rVV10 predicts that a two-dimensional (2D) nanosheet of MnPSe3 (C2/m) (1 layer) (remark: not the ground state) has a net magnetization of 0.98 μ_B/atom.
LDA gives GeSe2 (P-3m1) a DOS within ~0.4 eV of E_F of 0.331 states/eV per atom.
vdW-DF gives the neutral point defect Ge(Si) (next to 5 Si and 5 W) in W3Ge2Si4 (Fmm2) (27-atom cell, from the pure elements) (remark: doubtful: it includes the strain energy of another functional's geometry) a formation energy E_f of 0.83 eV.
HSE06@PBE gives the (10-10) surface plane of wurtzite SiC (16.1 Å film, hydrogen-capped) a calculated band gap of 3.51 eV. In the lab, bulk SiC (2H, P63mc) shows a band gap of 3.2 eV.
GGA-PBE predicts that the (111) surface of pyrite-type PtSb2 (Pa-3) (3.7 Å film) (remark: doubtful: the cells may differ in a second way, such as a distortion that only some of them made, so their differences needn't come from the stated change) has a DOS within ~0.4 eV of E_F of 0.349 states/eV per atom.
GGA-PBE gives aluminum indium gallium oxide (Al3InGa4O12) (P-3m1) (remark: doubtful) a hole effective mass (harmonic mean over directions) of 0.969 m₀.
GGA-PBE gives the (11-20) surface of Sc4CdPb (P-6m2) (7.5 Å film) a DOS within ~0.2 eV of E_F of 1.591 states/eV per atom.
GGA-PBE predicts that the (110) surface of HfSnS4 (Imma) (7.7 Å film) has an electron affinity (EA) of 5.21 eV.
r²SCAN gives ordered CdSe0.5S0.5 (Pmn21) a cell parameter a of 4.250 Å, a cell length b of 8.510 Å, a unit cell dimension c of 5.999 Å, a volumetric mass density of 5.141 g/cm³, a mean nearest-neighbour distance of 2.575 Å and a minimum nearest-neighbour distance of 2.548 Å.
r²SCAN predicts that the (001) surface plane of Pd (17.6 Å film) has a γ_surf of 1.75 J/m². As measured, Pd (fcc, Fm-3m) has a mean surface energy of 2.1 J/m².
GGA-PBEsol gives the point defect Ca(Ba) in tetragonal BaO2 (I4/mmm) (1 in 8) a cell parameter a of 3.769 Å, a unit cell dimension c of 6.660 Å, an average nearest-neighbor distance at the 10-coordinate dopant site of 2.620 Å and a volumetric strain based on volume per atom of -1.587 %.
SevenNet-0 (machine-learned potential) predicts that the point defect Sn(Si) in 1H-AlCaSi (1 in 8) has a ΔE_sub of 0.25 eV.
PBE0@PBE gives the (110) surface of zinc-blende SiGe (F-43m) (3.9 Å film, hydrogen-capped) an ionization potential (IP) of 5.74 eV.
SCAN gives a neutral H interstitial in Cu6GaSn (P-6m2) (24-atom cell, from the pure elements) (remark: doubtful: it includes the strain energy of another functional's geometry) a formation energy E_f of 0.50 eV.
GGA-PBEsol gives CrTaO4 (Cmmm) a DOS within ~0.2 eV of E_F of 0.125 states/eV per atom, a spin polarization near E_F of 96.56 % and a largest single-site spin moment (m_max) of 2.740 μ_B.
GGA-PBE predicts that the neutral point defect V(Mo) in rutile MoO2 (P42/mnm) (24-atom cell) has a mean outward NN displacement Δr around the defect of 0.246 Å and a max. displacement of host atoms of 0.321 Å.